Calculated properties

Within r2SCAN, an O vacancy with 2 N in place of 2 O beside it near the interface of amorphous HfO2 on amorphous InGaZn4O7 (0.6 Å into the a-InGaZn4O7 from interface 1) (remark: one site in one model; one charge is only metastable; the glass itself may hold the carrier; the defect moves or rebonds away from this site; a nearby site is lower; a lower state of another sort isn't counted; includes a wider rearrangement of the stack; an unsure charge correction; the same calculation in HSE06 missed its lab check) is found to have a thermodynamic transition level ε(+6/+5) relative to the valence band maximum of amorphous InGaZn4O7 of 2.22 eV.
fluorine interstitial close to the amorphous Al2O3/amorphous InGaZn4O7 interface (within amorphous Al2O3, 5.3 Å off interface 1, attached to 2 Al in charge state q = +1, to 1 Al in charge state q = -1) was studied in TASK (remark: one site in one model; one charge is only metastable; the glass itself may hold the carrier; includes a wider rearrangement of the stack; involves a charge at which the stack's own anions bond to each other; its depth differs with its charge; the same calculation in HSE06 missed its lab check), where its thermodynamic transition level ε(+1/-1) relative to the valence band maximum of amorphous InGaZn4O7 equals -0.14 eV.